First-principles data

According to DFT (PBEsol), a supported Ti cluster of 3 atoms on α-SiO2(101) (cristobalite) with 4.9 single SiOH/nm² (most stable structure located, not reacted with the substrate) (remark: the same calculation in r2SCAN+rVV10 missed its lab check; may include a change of the surface itself; an atom lies within the surface; rests on an intact structure that is metastable against reacting with the surface; the flat form isn't level) has an adatom detachment energy (one atom, final state an isolated adatom) of 1.67 eV.
At the rev-vdW-DF2 level, a 6-atom Mo cluster on fluorinated α-Al2O3(0001), with 15.3 bridging F per nm² (lowest form found, unreacted with the surface) (remark: the same calculation in r2SCAN+rVV10 missed its lab check; rests on an intact structure that is metastable against reacting with the surface) shows an adatom detachment energy (one atom, final state an isolated adatom) of 4.99 eV.
According to DFT (PBEsol), Al_4 cluster on 1L-MoS2 (most stable structure located, not reacted with the substrate) (remark: the same calculation in r2SCAN+rVV10 missed its lab check; the program warned about an electronic state) has an adatom detachment energy (one atom, final state an isolated adatom) of 1.45 eV.
According to r²SCAN+rVV10, the clean Ti-terminated TiN(111) surface with an adsorbed Sb_5 cluster (most stable structure located, not reacted with the substrate) (remark: this method missed its lab check; a larger cell may hold a lower, longer shape; the program warned about an electronic state; the slab's magnetism may be an artefact) has an adatom detachment energy (one atom, final state an isolated adatom) of -0.39 eV.